Computed values

Crystal  Space group  Method  Result
CaAcOsO6  P312  r²SCAN  site moments (Os) 0.45 μB
monoclinic Na₂CdUSe₄  P2/m, monoclinic  r2SCAN+rVV10  mean Bader charge (Na) 0.86 e; mean Bader charge (Cd) 0.90 e; mean Bader charge (U) 2.00 e; mean Bader charge (Se) -1.15 e
monoclinic Y₆AsS₅  C2/m, monoclinic  r²SCAN  interband ε2 (3 eV) 1.5; interband ε2 (5 eV) 4.6
HgCdZnF6  P-31c  r²SCAN  electron mass (in the ab plane) 0.44 m_e; electron mass (along c) 0.51 m_e
cubic ScNi₅  F4̄3m, cubic  r²SCAN  reflectance (450 nm) 55 %; reflectance (550 nm) 64 %; reflectance (633 nm) 66 %; reflectance (650 nm) 66 %
monoclinic K₂Li₂NpO₄  C2/m, monoclinic  r2SCAN+U  formation energy -2.41 eV per atom
hexagonal CaYIn  P6₃/mmc, hexagonal  r²SCAN  interband ε2 (3 eV) 10; interband ε2 (5 eV) 5.8
monoclinic CuZnP₄O₁₂  C2/c, monoclinic  r²SCAN  elastic constant (C11) 76.6 GPa; elastic constant (C12) 45.5 GPa; elastic constant (C13) 42.7 GPa; elastic constant (C22) 163 GPa; elastic constant (C23) 60.5 GPa; elastic constant (C33) 104 GPa
Au12In3Sn  Pmm2  r²SCAN  calculated band gap 0.00 eV
Sc6Ru2Bi  Immm  r²SCAN  electrons per atom (filled shells, Bi 6p) 3.9; band centre from the Fermi level (filled shells, Bi 6p) -3.46 eV
hexagonal Zr₃Rh₂In₃  P6̄2m, hexagonal  r²SCAN  resistivity times mean free path along worst axis 35.4 ×10⁻¹⁶ Ω m²
monoclinic MoSb₂S  C2/m, monoclinic  r²SCAN  mean interband ε2 from 800 to 2500 nm 13
tetragonal Zr₅ZnAl₄  P4/mmm, tetragonal  r²SCAN  mean interband ε2 from 800 to 2500 nm 28
La3PtCu  C2/m  r²SCAN  electrons per atom (filled shells, La 5d) 2.2; band centre from the Fermi level (filled shells, La 5d) -1.68 eV; electrons per atom (filled shells, La 4f) 0.1; band centre from the Fermi level (filled shells, La 4f) -1.80 eV; electrons per atom (filled shells, Pt 5d) 8.9; band centre from the Fermi level (filled shells, Pt 5d) -3.54 eV
tetragonal Mo₄CrSi₃  I4/mcm, tetragonal  r²SCAN  nearest neighbours (Cr–Cr) 2.40 Å; nearest neighbours (Si–Si) 2.40 Å; nearest neighbours (Cr–Si) 2.50 Å; nearest neighbours (Mo–Si) 2.55 Å
orthorhombic TiRh₂Pt₅  Pbam, orthorhombic  r²SCAN  mean interband ε2 from 800 to 2500 nm 83